We ran PET-OMat-S (machine-learned potential) on tetragonal GaAl₅Ni₂Ru₄ in No. 139 and found that its ΔEf is -0.6 eV atom⁻¹.